| formula | symmetry | method | cell volume per atom [A^3/atom] |
|---|---|---|---|
| orthorhombic SnMg₂P₂Te | Cmc2₁, #36 | r2SCANh | 27.3 |